Relaxed structures from a DFT study of interstitial H at the Σ5 (310)[001] symmetric tilt grain boundary in CsCl-type IrAl

They can include metastable forms and reference structures, such as a clean host or a free molecule. Learned potentials proposed many of the starting structures, and made any amorphous part.

A slab (78 Al, 1 H and 78 Ir atoms), relaxed in r2SCAN with the first 24 atoms held:
157
Lattice="8.9808 0 0 0 9.4666 0 0 0 38.58" pbc="T T F"
Al 1.499 7.913 16.852
Al 4.492 7.913 16.852
Al 7.486 7.913 16.852
Al 1.499 1.309 17.515
Al 4.492 1.309 17.515
Al 7.486 1.309 17.515
Ir 0.002 5.98 17.542
Ir 2.995 5.98 17.542
Ir 5.989 5.98 17.542
Al 1.499 4.112 18.808
Al 4.492 4.112 18.808
Al 7.486 4.112 18.808
Ir 0.002 9.014 18.815
Ir 2.995 9.014 18.815
Ir 5.989 9.014 18.815
Al 1.499 1.297 20.113
Al 4.492 1.297 20.113
Al 7.486 1.297 20.113
Ir 0.002 5.979 20.097
Ir 2.995 5.979 20.097
Ir 5.989 5.979 20.097
Al 1.499 7.908 20.777
Al 4.492 7.908 20.777
Al 7.486 7.908 20.777
H 1.5 3.583 6.351
Al 4.473 5.086 6.485
Al 7.508 5.086 6.485
Ir 0.02 3.29 7.317
Ir 2.982 3.289 7.317
Ir 5.991 3.255 7.341
Al 1.5 7.899 7.368
Al 4.475 1.345 8.019
Al 7.507 1.345 8.018
Al 1.499 1.374 8.097
Ir 5.991 6.141 8.188
Ir 3.015 6.17 8.184
Ir 8.966 6.171 8.184
Al 1.5 4.312 9.045
Al 4.509 4.248 9.118
Al 7.472 4.247 9.118
Ir 0.003 9.014 9.071
Ir 2.996 9.014 9.069
Ir 5.989 9.021 9.102
Al 1.5 7.077 10.041
Al 4.488 7.115 9.952
Al 7.492 7.116 9.953
Ir 0.004 2.333 10.098
Ir 2.997 2.331 10.098
Ir 5.99 2.34 10.101
Al 1.499 0.414 10.935
Al 4.511 0.424 10.944
Al 7.469 0.424 10.944
Ir 0.001 5.173 11.023
Ir 2.998 5.173 11.023
Ir 5.99 5.193 11.03
Al 1.5 3.265 11.928
Al 4.495 3.266 11.936
Al 7.485 3.266 11.936
Ir 3.002 8 11.944
Ir 8.977 8 11.945
Ir 5.989 7.988 11.957
Ir 0.002 1.348 12.91
Ir 2.996 1.347 12.91
Ir 5.989 1.35 12.914
Al 1.499 6.108 12.903
Al 4.491 6.107 12.901
Al 7.488 6.107 12.902
Ir 0.003 4.191 13.836
Ir 2.995 4.191 13.835
Ir 5.99 4.192 13.837
Al 1.499 8.905 13.826
Al 4.495 8.905 13.83
Al 7.484 8.905 13.83
Al 1.499 2.3 14.803
Al 4.491 2.302 14.806
Al 7.487 2.302 14.806
Ir 0.002 7.037 14.788
Ir 2.996 7.037 14.788
Ir 5.989 7.035 14.792
Ir 0.002 0.338 15.742
Ir 2.995 0.338 15.741
Ir 5.989 0.339 15.744
Al 1.499 5.125 15.734
Al 4.492 5.125 15.735
Al 7.486 5.125 15.735
Ir 0.003 3.208 16.718
Ir 2.995 3.208 16.718
Ir 5.989 3.208 16.718
Ir 0.002 3.203 20.904
Ir 2.995 3.203 20.904
Ir 5.989 3.203 20.904
Ir 0.002 0.331 21.89
Ir 2.996 0.331 21.89
Ir 5.989 0.331 21.89
Al 1.499 5.121 21.896
Al 4.492 5.121 21.896
Al 7.486 5.121 21.896
Al 1.499 2.297 22.81
Al 4.492 2.297 22.81
Al 7.486 2.297 22.81
Ir 0.002 7.03 22.853
Ir 2.995 7.03 22.853
Ir 5.989 7.03 22.853
Ir 0.002 4.184 23.789
Ir 2.996 4.184 23.789
Ir 5.989 4.184 23.789
Al 1.499 8.891 23.808
Al 4.492 8.891 23.808
Al 7.486 8.891 23.808
Ir 0.002 1.347 24.708
Ir 2.996 1.347 24.708
Ir 5.989 1.347 24.708
Al 1.499 6.099 24.734
Al 4.493 6.099 24.734
Al 7.486 6.099 24.734
Al 1.499 3.262 25.683
Al 4.493 3.262 25.683
Al 7.486 3.262 25.683
Ir 0.002 7.983 25.703
Ir 2.996 7.983 25.703
Ir 5.989 7.983 25.703
Ir 0.002 5.152 26.605
Ir 2.996 5.152 26.605
Ir 5.989 5.152 26.605
Al 1.499 0.423 26.651
Al 4.493 0.423 26.651
Al 7.487 0.423 26.651
Ir 0.003 2.341 27.537
Ir 2.996 2.341 27.537
Ir 5.99 2.341 27.537
Al 1.499 7.041 27.66
Al 4.493 7.041 27.66
Al 7.487 7.041 27.66
Ir 0.003 8.968 28.494
Ir 2.996 8.968 28.494
Ir 5.99 8.968 28.494
Al 1.499 4.287 28.592
Al 4.493 4.287 28.592
Al 7.487 4.287 28.592
Al 1.5 1.417 29.47
Al 4.493 1.417 29.47
Al 7.487 1.417 29.47
Ir 0.002 6.164 29.474
Ir 2.995 6.164 29.474
Ir 5.989 6.164 29.474
Ir 0.003 3.307 30.367
Ir 2.997 3.307 30.367
Ir 5.99 3.307 30.367
Al 1.5 7.924 30.559
Al 4.493 7.924 30.559
Al 7.487 7.924 30.559
Ir 0.004 0.409 31.243
Ir 2.998 0.409 31.243
Ir 5.991 0.409 31.243
Al 1.5 2.238 32.082
Al 4.494 2.238 32.082
Al 7.487 2.238 32.082

A slab (78 Al and 78 Ir atoms), relaxed in r2SCAN with the first 24 atoms held:
156
Lattice="8.9808 0 0 0 9.4666 0 0 0 38.58" pbc="T T F"
Al 1.499 7.913 16.852
Al 4.492 7.913 16.852
Al 7.486 7.913 16.852
Al 1.499 1.309 17.515
Al 4.492 1.309 17.515
Al 7.486 1.309 17.515
Ir 0.002 5.98 17.542
Ir 2.995 5.98 17.542
Ir 5.989 5.98 17.542
Al 1.499 4.112 18.808
Al 4.492 4.112 18.808
Al 7.486 4.112 18.808
Ir 0.002 9.014 18.815
Ir 2.995 9.014 18.815
Ir 5.989 9.014 18.815
Al 1.499 1.297 20.113
Al 4.492 1.297 20.113
Al 7.486 1.297 20.113
Ir 0.002 5.979 20.097
Ir 2.995 5.979 20.097
Ir 5.989 5.979 20.097
Al 1.499 7.908 20.777
Al 4.492 7.908 20.777
Al 7.486 7.908 20.777
Al 4.475 5.078 6.49
Al 7.507 5.077 6.491
Ir 5.991 3.261 7.314
Ir 0.034 3.286 7.383
Ir 2.969 3.287 7.384
Al 1.501 7.899 7.374
Al 4.473 1.359 8.023
Al 7.512 1.358 8.02
Al 1.5 1.365 8.088
Ir 5.992 6.14 8.197
Ir 3.012 6.158 8.168
Ir 8.969 6.159 8.168
Al 4.516 4.236 9.115
Al 7.466 4.235 9.115
Al 1.5 4.328 9.063
Ir 0.004 9.013 9.07
Ir 2.996 9.013 9.069
Ir 5.99 9.021 9.101
Al 4.481 7.113 9.947
Al 7.5 7.114 9.948
Al 1.5 7.075 10.037
Ir 0.005 2.327 10.109
Ir 2.996 2.326 10.109
Ir 5.991 2.339 10.094
Al 1.499 0.412 10.936
Al 4.512 0.423 10.944
Al 7.468 0.422 10.944
Ir 0 5.174 11.025
Ir 3 5.173 11.025
Ir 5.991 5.193 11.03
Al 1.5 3.265 11.931
Al 4.497 3.266 11.936
Al 7.484 3.266 11.936
Ir 3.003 8 11.943
Ir 8.977 7.999 11.944
Ir 5.99 7.987 11.954
Ir 0.002 1.348 12.91
Ir 2.997 1.347 12.91
Ir 5.99 1.349 12.913
Al 1.5 6.107 12.902
Al 4.493 6.107 12.901
Al 7.487 6.107 12.901
Ir 0.003 4.191 13.836
Ir 2.996 4.191 13.836
Ir 5.99 4.19 13.839
Al 1.499 8.905 13.826
Al 4.496 8.904 13.829
Al 7.484 8.905 13.829
Al 1.499 2.3 14.803
Al 4.492 2.301 14.806
Al 7.488 2.301 14.806
Ir 0.003 7.037 14.788
Ir 2.996 7.037 14.787
Ir 5.989 7.034 14.791
Ir 0.002 0.339 15.741
Ir 2.996 0.339 15.74
Ir 5.989 0.338 15.744
Al 1.499 5.126 15.734
Al 4.492 5.125 15.735
Al 7.487 5.125 15.735
Ir 0.003 3.208 16.718
Ir 2.995 3.209 16.718
Ir 5.989 3.207 16.72
Ir 0.002 3.202 20.904
Ir 2.995 3.203 20.904
Ir 5.989 3.203 20.903
Ir 0.002 0.331 21.889
Ir 2.996 0.331 21.889
Ir 5.989 0.331 21.89
Al 1.499 5.12 21.896
Al 4.492 5.12 21.895
Al 7.486 5.12 21.895
Al 1.499 2.296 22.81
Al 4.492 2.296 22.81
Al 7.486 2.296 22.81
Ir 0.002 7.029 22.853
Ir 2.995 7.029 22.853
Ir 5.989 7.029 22.853
Ir 0.002 4.183 23.789
Ir 2.996 4.183 23.789
Ir 5.989 4.183 23.789
Al 1.499 8.89 23.807
Al 4.492 8.89 23.807
Al 7.486 8.89 23.807
Ir 0.002 1.346 24.708
Ir 2.996 1.346 24.708
Ir 5.989 1.346 24.708
Al 1.499 6.098 24.734
Al 4.493 6.098 24.734
Al 7.486 6.098 24.734
Al 1.499 3.26 25.682
Al 4.493 3.26 25.682
Al 7.486 3.26 25.682
Ir 0.002 7.981 25.702
Ir 2.996 7.981 25.702
Ir 5.989 7.981 25.702
Al 1.499 0.422 26.65
Al 4.493 0.422 26.65
Al 7.487 0.422 26.65
Ir 0.002 5.151 26.605
Ir 2.996 5.151 26.605
Ir 5.989 5.151 26.605
Ir 0.003 2.34 27.536
Ir 2.996 2.34 27.536
Ir 5.99 2.34 27.536
Al 1.499 7.039 27.66
Al 4.493 7.039 27.66
Al 7.487 7.039 27.66
Ir 0.003 8.966 28.493
Ir 2.996 8.966 28.493
Ir 5.99 8.966 28.494
Al 1.499 4.286 28.591
Al 4.493 4.286 28.591
Al 7.487 4.286 28.591
Al 1.5 1.416 29.47
Al 4.493 1.416 29.47
Al 7.487 1.416 29.47
Ir 0.002 6.162 29.474
Ir 2.995 6.162 29.474
Ir 5.989 6.162 29.474
Ir 0.003 3.305 30.367
Ir 2.997 3.305 30.367
Ir 5.99 3.305 30.367
Al 1.5 7.922 30.558
Al 4.493 7.922 30.558
Al 7.487 7.922 30.558
Ir 0.004 0.407 31.242
Ir 2.998 0.407 31.242
Ir 5.991 0.407 31.242
Al 1.5 2.236 32.082
Al 4.494 2.236 32.082
Al 7.487 2.236 32.082
